Computed values

According to HISS, the (110) facet of Co2Ni2GeSi3 in Fmm2 (8.8 Å film) has a density of states within about 0.2 eV of the Fermi level of 0.149 states/eV per atom and a largest spin moment on one atom of 1.651 μB.

According to r2SCAN, a sheet of HfNbS2Te2 in P2/m (1 layer) has a density of states within about 0.2 eV of the Fermi level of 0.574 states/eV per atom.

According to PBEsol, a (10-10) film of MgPdGa (about 8 Å thick (on the ordered crystal's own axes), with Y for the outermost Ga) has a density of states within about 0.2 eV of the Fermi level of 0.545 states/eV per atom.

According to PBEsol, FeCo5Al4 in P4/mmm has a density of states within about 0.2 eV of the Fermi level of 0.452 states/eV per atom, a spin polarisation near the Fermi level of 16.49 %, a shear modulus (Hill average) of 109.9 GPa, a Young's modulus (Hill average) of 277.9 GPa, an elastic constant C11 of 298.1 GPa and an elastic constant C12 of 138.0 GPa.

At the r2SCAN level, the (010) surface of CuTiGe in Pnma (7.6 Å film) shows a density of states within about 0.2 eV of the Fermi level of 0.748 states/eV per atom.

According to HSEsol, the (100) facet of W2Co3Pt4 in C2/m (12.1 Å film) has a density of states within about 0.2 eV of the Fermi level of 0.276 states/eV per atom, a spin polarisation near the Fermi level of -36.03 % and a largest spin moment on one atom of 2.409 μB.

According to PBEsol, ScNiAlN in P4/nmm has a density of states within about 0.2 eV of the Fermi level of 0.442 states/eV per atom.

At the r2SCAN level, a sheet of BiTeSe4 in P2/m (1 layer) shows a density of states within about 0.2 eV of the Fermi level of 0.538 states/eV per atom.

According to r²SCAN+D3(BJ), the (10-11) surface of CaSn2Bi2 in R-3m (11.6 Å film) has a density of states within about 0.2 eV of the Fermi level of 0.423 states/eV per atom.

According to optB88-vdW, the (101) facet of La2Rh2Pd in P4/mbm (6.9 Å film) has a density of states within about 0.2 eV of the Fermi level of 0.379 states/eV per atom.

At the HSE06 level, the (101) facet of FeSn4 in P4/mcc (8.5 Å film) shows a density of states within about 0.2 eV of the Fermi level of 0.251 states/eV per atom, a spin polarisation near the Fermi level of 15.46 % and a largest spin moment on one atom of 2.690 μB.

According to LDA, the (110) facet of Ir4RhAl5 in P4/mmm (4.2 Å film) has a density of states within about 0.2 eV of the Fermi level of 0.691 states/eV per atom.

At the r2SCAN level, the (11-20) facet of SrNiCu2 in R3m (10.3 Å film) shows a density of states within about 0.2 eV of the Fermi level of 0.512 states/eV per atom.

At the LDA+U level, half-Heusler TmPtSb shows a density of states within about 0.2 eV of the Fermi level of 2.959 states/eV per atom, a mean Fermi velocity of 0.736 10⁵ m/s, a spin polarisation near the Fermi level of -89.56 % and a largest spin moment on one atom of 1.608 μB.

According to SG4, the (10-10) facet of La3Pd2CuIn3 in P-62m (19.7 Å film) has a density of states within about 0.2 eV of the Fermi level of 0.750 states/eV per atom.

According to r2SCAN, the (100) facet of CrCo5 in C2/m (3.7 Å film) has a density of states within about 0.2 eV of the Fermi level of 1.074 states/eV per atom, a spin polarisation near the Fermi level of -44.66 % and a largest spin moment on one atom of 1.976 μB.